r2SCAN predicts that BaPtZn intermetallic (P63/mmc) has a G of 22 GPa and an E of 58 GPa.

r2SCAN predicts that strontium rhodium oxide (Sr6Rh5O15) (R32) has a G of 46 GPa and an E of 119 GPa.

r2SCAN+rVV10 predicts that NbNiTe5 (Cmcm) has a G of 19 GPa and an E of 48 GPa.

PBEsol gives tantalum oxide (TaO) (Pm-3m) a G of 180 GPa and an E of 447 GPa.

r2SCAN gives IrZn7Ge8As12P4 (P1) a G of 31 GPa and an E of 81 GPa.

r2SCAN+D4 gives YAlC (Cmcm) a G of 77 GPa and an E of 187 GPa.

r2SCAN gives magnesium indium fluoride (MgInF5) (C2/c) a G of 42 GPa and an E of 109 GPa.

r2SCAN+rVV10 gives scandium hafnium nitride (ScHf4N5) (R-3m) a G of 175 GPa and an E of 432 GPa.

r2SCAN gives TiRhAl5 intermetallic (P4/mmm) a G of 73 GPa and an E of 183 GPa.

r2SCAN gives Cu2HgGeSe3S (Cm) a G of 25 GPa and an E of 68 GPa.

r2SCAN+U gives AlVO3 (R3c) a G of 102 GPa and an E of 267 GPa.

r2SCAN predicts that Ca2Mn2Ni15 (R-3m) has a G of 76 GPa and an E of 193 GPa.

r2SCAN+rVV10 gives Li6Ba2Mg (C2/m) a G of 6 GPa and an E of 15 GPa.

r2SCAN+U gives nordenskiöldine (CaSn(BO3)2) a G of 64 GPa and an E of 165 GPa.

r2SCAN+rVV10 gives actinium niobium oxide (AcNbO4) (I41/a) a G of 32 GPa and an E of 88 GPa.

r2SCAN+rVV10 predicts that Cu2BeGeS4 (I-4) has a G of 45 GPa and an E of 117 GPa.